| Formula | Space group | Theory | min. optical phonon freq. (Γ point) [cm-1] |
|---|---|---|---|
| CaNdNiTaO6 | P21 | r2SCAN+U | 84 |